Calculated properties

formula  space group  method  remark  result
NbPd4Pt  P2/m  rev-vdW-DF2  -  density of electronic states g(E) within roughly 0.4 eV on either side of the Fermi level 0.724 states/eV per atom
IrMgRuTi  Imm2  HSE06 hybrid DFT  -  density of electronic states g(E) within roughly 0.4 eV on either side of the Fermi level 0.470 states/eV per atom
LaOs2Si2  I4/mmm  DFT (PBEsol)  -  density of electronic states g(E) within roughly 0.4 eV on either side of the Fermi level 0.532 states/eV per atom; maximum phonon frequency at Γ (simulation cell) 398.4 cm-1
Au2LaSn2Sr  C2/m  r2SCAN meta-GGA  doubtful: it relaxed to a cell whose proportions differ from the given one's by over 8%  density of electronic states g(E) within roughly 0.4 eV on either side of the Fermi level 0.595 states/eV per atom; maximum phonon frequency at Γ (simulation cell) 173.5 cm-1
Fe6Ir2RhAu3  C2/m  r2SCAN meta-GGA  -  density of electronic states g(E) within roughly 0.4 eV on either side of the Fermi level 0.615 states/eV per atom; spin polarization near E_F -54.00 %; maximum phonon frequency at Γ (simulation cell) 247.7 cm-1; largest local spin magnetic moment μ_spin 3.311 μ_B; ΔH_mix relative to Fe2RhAu (P4/mmm) and Fe2IrAu (P4/mmm) -4.178 meV atom⁻¹
BTa2Zr  C2/m  HSE12s  -  density of electronic states g(E) within roughly 0.4 eV on either side of the Fermi level 0.545 states/eV per atom
InO4Rh  P2_1/c  PBEsol+SOC  -  density of electronic states g(E) within roughly 0.4 eV on either side of the Fermi level 0.646 states/eV per atom
Ba2S3SeTe2  Fmm2  r2SCAN meta-GGA  -  density of electronic states g(E) within roughly 0.4 eV on either side of the Fermi level 0.157 states/eV per atom; maximum phonon frequency at Γ (simulation cell) 231.7 cm-1
MnNi2Pt  I-4m2  HSE06 hybrid DFT  -  density of electronic states g(E) within roughly 0.4 eV on either side of the Fermi level 0.337 states/eV per atom; spin polarization near E_F -33.62 %; largest local spin magnetic moment μ_spin 4.265 μ_B
MoSe8TiW2  Pmm2  rVV10  -  density of electronic states g(E) within roughly 0.4 eV on either side of the Fermi level 0.372 states/eV per atom; shear modulus (VRH average) 27.84 GPa; E_Hill 70.16 GPa; Poisson's ratio (Voigt–Reuss–Hill average) 0.260
S3Se3Sn4  P2/m  vdW-DF-cx  -  density of electronic states g(E) within roughly 0.4 eV on either side of the Fermi level 0.408 states/eV per atom; ΔH_mix relative to Sn2Se3 (R-3m) and Sn2S3 (R-3m) 7.413 meV atom⁻¹
Be2SnPbSb4  I-4  rev-vdW-DF2  -  density of electronic states g(E) within roughly 0.4 eV on either side of the Fermi level 0.145 states/eV per atom
GeMoO2  C2/m  MS0  doubtful  density of electronic states g(E) within roughly 0.4 eV on either side of the Fermi level 0.399 states/eV per atom
Al2GaInLa  Cmcm  HSE06 hybrid DFT  -  density of electronic states g(E) within roughly 0.4 eV on either side of the Fermi level 0.400 states/eV per atom; maximum phonon frequency at Γ (simulation cell) 289.5 cm-1; ΔH_mix relative to LaGa2Al2 (I4/mmm) and LaIn2Al2 (I4/mmm) 5.042 meV atom⁻¹
HfNbSe8Zr2  C2/m  optB86b-vdW  -  density of electronic states g(E) within roughly 0.4 eV on either side of the Fermi level 0.358 states/eV per atom
Fe6Co4NiPd  C2/m  DFT-LDA  -  density of electronic states g(E) within roughly 0.4 eV on either side of the Fermi level 1.140 states/eV per atom; spin polarization near E_F -49.54 %; largest local spin magnetic moment μ_spin 2.582 μ_B